First-principles data

When Fe2CoGa (F-43m) is calculated with r2SCAN, the formation energy is -0.1 eV/atom.
We ran PBEsol on NbPt₂Ge₃ (Pm, no. 6) and found that its formation energy is -0.4 eV/atom.
We ran HSE06 on cubic perovskite CsCaCl₃ and found that its formation energy is -2.4 eV/atom.
When Y6Pd2LiAg3 (I4mm) is calculated with BEEF-vdW, the formation energy is -0.4 eV/atom.
We ran rMS-RPBEl on Mn2AlSi2 (P-3m1) (remark: not the ground state) and found that its formation energy is -0.1 eV/atom.
When MgGeAs₂ (Pna2₁, no. 33) is calculated with PET-OMat-S (machine-learned potential), the formation energy is -0.3 eV/atom.
We ran r2SCAN+D3(BJ)+SOC on HfThI₈ (I4̄m2, no. 119) (remark: doubtful: it includes the strain energy of another functional's geometry) and found that its formation energy is -1.4 eV/atom.
When Ta₂MoZn (P4/mmm, no. 123) is calculated with r2SCAN+SOC, the formation energy is -0.1 eV/atom.
When Ta₂MoWC₃ (R3m, no. 160) is calculated with PBEsol, the formation energy is -0.3 eV/atom.
When Al₂TaC₃ (P3̄m1, no. 164) is calculated with r2SCAN, the formation energy is 0.0 eV/atom.
When LiAuP2 (C2/m) is calculated with PET-MAD-S 1.6 (machine-learned potential), the formation energy is -0.4 eV/atom.
We ran rVV10 on SrPbCl₂I₂ (P1̄, no. 2) and found that its formation energy is -1.8 eV/atom.
We ran r2SCAN on Li₂BaSe₂ (P3̄m1, no. 164) and found that its formation energy is -1.8 eV/atom.
When Pb₂ZnSn₂S₅ (R3̄m, no. 166) is calculated with HSE06 (remark: doubtful: it includes the strain energy of another functional's geometry), the formation energy is -0.5 eV/atom.
We ran r2SCAN+SOC on CsZnTlCl4 (I4mm) and found that its formation energy is -1.6 eV/atom.
We ran HSE06+D3(BJ) on InGaS₂ (R3m, no. 160) and found that its formation energy is -0.8 eV/atom.
When Nb2Au (P4/nmm) is calculated with MACE-MPA-0 (machine-learned potential), the formation energy is -0.1 eV/atom.
When Ba₄N₂HBr (R3̄m, no. 166) is calculated with LDA, the formation energy is -1.1 eV/atom.
When La₄N₂Te₃ (C2/c, no. 15) is calculated with PBEsol, the formation energy is -1.6 eV/atom.
We ran RPA@r2SCAN on LiCaCoH6 (F-43m) and found that its formation energy is -0.4 eV/atom.
We ran SevenNet-l3i5+D3(BJ) (machine-learned potential) on BeZnTeS (Pm) and found that its formation energy is -0.6 eV/atom.
When Ba₂O₅I (C2, no. 5) is calculated with r2SCAN, the formation energy is -1.8 eV/atom.
When GaAlP₂ (Pmm2, no. 25) is calculated with PBEsol, the formation energy is -0.5 eV/atom.
We ran PBEsol on Ti2Si2O7 (C2/m) and found that its formation energy is -2.8 eV/atom.
We ran PBEsol on Lu4Se3S3 (Pmc21) and found that its formation energy is -1.9 eV/atom.
When PrMn2SiGe (Cmcm) is calculated with MS1 (remark: doubtful: it includes the strain energy of another functional's geometry), the formation energy is -0.5 eV/atom.
When Ge₅SSe₂Te₂ (R3m, no. 160) is calculated with PET-OMAD-S (machine-learned potential), the formation energy is -0.2 eV/atom.
We ran r2SCAN+SOC on SrCuSF (P4/nmm, no. 129) and found that its formation energy is -2.3 eV/atom.
We ran WC on CsInS₂ (R3̄m, no. 166) (remark: doubtful: it includes the strain energy of another functional's geometry) and found that its formation energy is -0.9 eV/atom.
We ran PBEsol on Cu₂ZnGeTe₄ (I4̄2m, no. 121) and found that its formation energy is -0.1 eV/atom.
We ran rev-vdW-DF2 on Sc₃In₂GaN₆ (P3̄m1, no. 164) (remark: doubtful: it includes the strain energy of another functional's geometry) and found that its formation energy is -1.0 eV/atom.
When MgCuAl (I4mm) is calculated with HSE06, the formation energy is -0.1 eV/atom.